First-principles data

compound, space group, system, experimental value, method, remark, result
diamond-cubic Ge, Fd-3m, -, surface energy = 1.06 J/m² ({111} implied), r2SCAN+rVV10, -, elongation of the equilibrium shape 1; flatness of the equilibrium shape 1; mean surface energy of the equilibrium shape 1.28 J/m²; formation energy of a 5 nm particle 0.220 eV per atom; sphericity of the equilibrium shape 0.98; share of the equilibrium shape on {001} 3.8 %
Sc3CuN, "Imma, no. 74", -, -, r²SCAN, -, density 4.34 g/cm³; energy above competing phases 1 meV/atom; cohesive energy 5.15 eV/atom; states at Fermi level 0.70 per eV per atom
Ba6La2Ga4O15, Cc, -, -, r²SCAN, -, bulk modulus 90 GPa
A-type Dy2O3, -, F_i center, -, the study of a defect in DD-RSH-CAM (with r2SCAN's lattice and size correction), 4f levels left out, "defect's donor level by DD-RSH-CAM, below the conduction-band bottom 4.39 eV; defect's acceptor level by DD-RSH-CAM, above the valence-band top 2.52 eV; defect's deepest level by DD-RSH-CAM, from the nearer band edge 2.52 eV"
SrPbTi2O6, "Amm2, no. 38", -, -, r2SCAN+U, -, density 6.53 g/cm³; energy above competing phases 6 meV/atom
Rb2TaNiS4, "C2/c, no. 15", -, -, r2SCAN+rVV10, -, shear modulus 11 GPa; Young's modulus 28 GPa
BiZn8In7Al8O32, "C2/m, no. 12", -, -, r2SCANh, -, theoretical band gap 2.86 eV
PbSnTe2, "R-3m, no. 166", -, -, HSE06 with spin-orbit coupling, -, theoretical band gap 0.06 eV
La4Ti3O12, "R-3, no. 148", V_O^0 center, -, r2SCAN with the RPA's correction, -, energy of a vacancy of O with the RPA's correction 6.26 eV
Be2Sn2As3P, "C2, no. 5", Se_P center, -, a hydrogen-like model (on r2SCAN's band mass), a hydrogen-like estimate, "defect's donor level by HSE06, below the conduction-band bottom 0.03 eV; defect's deepest level by HSE06, from the nearer band edge 0.03 eV"
Ca3AgO4, Pm-3m, -, -, r²SCAN, -, magnetic moment 0.00 μB per atom
Ba16Co15TiO48, "P-1, no. 2", -, -, r2SCAN+U, the magnetic order is undecided, magnetic moment 0.04 μB per atom
Y2Ir6B, Fm-3m, (331) surface, -, r²SCAN, -, surface energy 2.51 J/m²
B2 TiOs(110) slab, "Pm-3m, no. 221", -, -, "RPA, on RPBE's structures", -, adsorption energy of CO in the RPA -2.11 eV
K2MnAs2(010) slab, "Ibam, no. 72", -, -, PET-MAD, -, "adsorption energy of whole N2 by a learned potential, which relaxed the structures -0.13 eV"
SrZr3N4, Pm-3m, -, -, r2SCAN+rVV10, -, formation energy -1.58 eV per atom